Computed values

crystal  symmetry  case  functional  result
Ta2AuC  P63/mmc  197Au Mössbauer spectrum  DFT-r2SCAN  QS(Au) -4.51 mm/s; V$_{zz}$(Au) -42.6 ×10²¹ V/m²; asymmetry parameter η of the Au EFG tensor 0.00
orthorhombic Au$_{2}$PdY  #69  197Au Mössbauer spectroscopy  DFT-r2SCAN  QS(Au) -0.87 mm/s; V$_{zz}$(Au) -7.96 ×10²¹ V/m²; asymmetry parameter η of the Au EFG tensor 0.40
monoclinic IrFe$_{3}$P$_{8}$  #10  193Ir Mössbauer spectroscopy  DFT-r2SCAN  QS(Ir) 6.55 mm/s; V$_{zz}$(Ir) 38.3 ×10²¹ V/m²; asymmetry parameter η of the Ir EFG tensor 0.84
tetragonal Ga$_{2}$IrRhMn$_{2}$Ti$_{2}$  #115  193Ir Mössbauer spectroscopy  DFT-r2SCAN  QS(Ir) -0.19 mm/s; V$_{zz}$(Ir) -1.25 ×10²¹ V/m²; asymmetry parameter η of the Ir EFG tensor 0.00
tetragonal AuPt$_{4}$Ca$_{2}$Ge$_{3}$  #115  197Au Mössbauer spectroscopy  DFT-r2SCAN  QS(Au) -0.43 mm/s; V$_{zz}$(Au) -4.09 ×10²¹ V/m²; asymmetry parameter η of the Au EFG tensor 0.00
tetragonal AuPd$_{14}$Cr  #123  197Au Mössbauer spectroscopy  DFT-r2SCAN  QS(Au) 0.27 mm/s; V$_{zz}$(Au) 2.51 ×10²¹ V/m²; asymmetry parameter η of the Au EFG tensor 0.00
Ca8AuGa2  C2/m  197Au Mössbauer spectrum  DFT-r2SCAN  QS(Au) 1.18 mm/s; V$_{zz}$(Au) 10.7 ×10²¹ V/m²; asymmetry parameter η of the Au EFG tensor 0.47
monoclinic AuTeO$_{4}$  #14  197Au Mössbauer spectroscopy  DFT-r2SCAN  QS(Au) -1.13 mm/s; V$_{zz}$(Au) -10.2 ×10²¹ V/m²; asymmetry parameter η of the Au EFG tensor 0.55
orthorhombic AuLaBaTe$_{3}$  #62  197Au Mössbauer spectroscopy  r2SCAN+rVV10  QS(Au) 4.60 mm/s; V$_{zz}$(Au) 43.2 ×10²¹ V/m²; asymmetry parameter η of the Au EFG tensor 0.12
tetragonal InIrTi$_{2}$  #123  193Ir Mössbauer spectroscopy  DFT-r2SCAN  QS(Ir) -0.72 mm/s; V$_{zz}$(Ir) -4.68 ×10²¹ V/m²; asymmetry parameter η of the Ir EFG tensor 0.00
monoclinic IrTl$_{3}$Cl$_{6}$  #14  193Ir Mössbauer spectroscopy  r2SCAN+rVV10  QS(Ir) 0.22 mm/s; V$_{zz}$(Ir) 1.25 ×10²¹ V/m²; asymmetry parameter η of the Ir EFG tensor 0.92
FeIrPt2  Cmmm  193Ir Mössbauer spectrum  DFT-r2SCAN  QS(Ir) 0.50 mm/s; V$_{zz}$(Ir) 3.01 ×10²¹ V/m²; asymmetry parameter η of the Ir EFG tensor 0.67
monoclinic Au$_{2}$AgIrBa$_{8}$  #10  197Au Mössbauer spectroscopy  DFT-r2SCAN  QS(Au) 0.75 mm/s; V$_{zz}$(Au) 6.89 ×10²¹ V/m²; asymmetry parameter η of the Au EFG tensor 0.43
hexagonal AuTi$_{4}$C$_{2}$P  #187  197Au Mössbauer spectroscopy  DFT-r2SCAN  QS(Au) -3.21 mm/s; V$_{zz}$(Au) -30.3 ×10²¹ V/m²; asymmetry parameter η of the Au EFG tensor 0.00
Yb2IrIn8  P4/mmm  193Ir Mössbauer spectrum  DFT-r2SCAN  QS(Ir) 0.08 mm/s; V$_{zz}$(Ir) 0.50 ×10²¹ V/m²; asymmetry parameter η of the Ir EFG tensor 0.00
orthorhombic Bi$_{2}$Au$_{2}$Mg$_{5}$  #64  197Au Mössbauer spectroscopy  DFT-r2SCAN  QS(Au) -1.85 mm/s; V$_{zz}$(Au) -17.4 ×10²¹ V/m²; asymmetry parameter η of the Au EFG tensor 0.01
rhombohedral Ir$_{3}$MnNp$_{2}$  #166  193Ir Mössbauer spectroscopy  DFT-r2SCAN  QS(Ir) -3.68 mm/s; V$_{zz}$(Ir) -23.1 ×10²¹ V/m²; asymmetry parameter η of the Ir EFG tensor 0.47
triclinic IrZnCu$_{2}$O$_{6}$  #1  193Ir Mössbauer spectroscopy  DFT-r2SCAN  QS(Ir) -1.14 mm/s; V$_{zz}$(Ir) -6.71 ×10²¹ V/m²; asymmetry parameter η of the Ir EFG tensor 0.80
monoclinic IrRh$_{5}$  #12  193Ir Mössbauer spectroscopy  DFT-r2SCAN  QS(Ir) -0.17 mm/s; V$_{zz}$(Ir) -1.07 ×10²¹ V/m²; asymmetry parameter η of the Ir EFG tensor 0.46
monoclinic Au$_{2}$Cs$_{2}$Se$_{3}$  #15  197Au Mössbauer spectroscopy  r2SCAN+rVV10  QS(Au) -5.42 mm/s; V$_{zz}$(Au) -51.1 ×10²¹ V/m²; asymmetry parameter η of the Au EFG tensor 0.07
SrAu4Bi  F-43m  197Au Mössbauer spectrum  DFT-r2SCAN  QS(Au) -2.45 mm/s; V$_{zz}$(Au) -23.1 ×10²¹ V/m²; asymmetry parameter η of the Au EFG tensor 0.00
tetragonal Al$_{2}$PdIrFe$_{2}$Ti$_{2}$  #115  193Ir Mössbauer spectroscopy  DFT-r2SCAN  QS(Ir) -0.37 mm/s; V$_{zz}$(Ir) -2.34 ×10²¹ V/m²; asymmetry parameter η of the Ir EFG tensor 0.37
orthorhombic IrGa$_{2}$BiO$_{8}$  #65  193Ir Mössbauer spectroscopy  DFT-r2SCAN  QS(Ir) 2.82 mm/s; V$_{zz}$(Ir) 18.1 ×10²¹ V/m²; asymmetry parameter η of the Ir EFG tensor 0.27
tetragonal PdIrYGe$_{2}$  #119  193Ir Mössbauer spectroscopy  DFT-r2SCAN  QS(Ir) -1.56 mm/s; V$_{zz}$(Ir) -10.1 ×10²¹ V/m²; asymmetry parameter η of the Ir EFG tensor 0.00